Simulation summary

With rVV10, we obtain for CTe2 (Ibam) (at 6 GPa) a cell volume per atom of 22.3 Å³ per atom.